Calculated properties

With optB86b-vdW, we obtain for a Si substitutional on P (Si$_{P}$) (site 4 of 8) in orthorhombic TlP$_{5}$ [Pmc2$_{1}$] (1 in every 20 substituted) (remark: doubtful) a total spin moment per cell of 0.335 μB and a highest spin moment of any atom of 0.066 μB.

With DFT (PBEsol), we obtain for a Ga substitutional on Si (Ga$_{Si}$) in cubic SiC$_{2}$N$_{4}$ [Pn$\bar{3}$m] (1 in every 8 substituted) a total spin moment per cell of 0.962 μB and a highest spin moment of any atom of 0.033 μB.

Calculations on a Mo substitutional on Al (Mo$_{Al}$) in rhombohedral LaAlO$_{3}$ (1 in every 8 substituted) with TM yield a total spin moment per cell of 3 μB and a highest spin moment of any atom of 2.184 μB.

Calculations on a neutral missing Ge atom (V$_{Ge}$) (site 2 of 2) in tetragonal ZrGe$_{5}$N$_{8}$ [I$\bar{4}$] (28-atom supercell) with TM (remark: doubtful: the cell, or its vacuum, may be too small for this result) yield a total spin moment per cell of 2 μB and a highest spin moment of any atom of 0.499 μB.

With DFT-LDA, we obtain for a Ta substitutional on Ca (Ta$_{Ca}$) in orthorhombic Ca$_{2}$Al$_{2}$O$_{5}$ [Ima2] (1 in every 8 substituted) a total spin moment per cell of 1 μB and a highest spin moment of any atom of 0.410 μB.

Calculations on I substituting for S in Al4TeSe2S [P3m1] (1 in 4) with HSE03 (remark: doubtful) yield a total spin moment per cell of 0.500 μB and a highest spin moment of any atom of 0.022 μB.

Calculations on a Bi substitutional on Hg (Bi$_{Hg}$) (next to 1 S and 3 Se) in trigonal Cd$_{4}$Hg$_{2}$S$_{5}$Se [P3m1] (1 in every 6 substituted) with vdW-DF-cx (remark: doubtful: the moment doesn't fit the electron count, so bands are partly filled on this k-mesh) yield a total spin moment per cell of 0.613 μB and a highest spin moment of any atom of 0.028 μB.

With r²SCAN+D4, we obtain for a neutral missing Sb atom (V$_{Sb}$) (site 3 of 4) in orthorhombic In$_{3}$Al$_{2}$AsSb$_{4}$ [Imm2] (30-atom supercell) (remark: doubtful: the moment doesn't fit the electron count, so bands are partly filled on this k-mesh) a total spin moment per cell of 0.629 μB and a highest spin moment of any atom of 0.089 μB.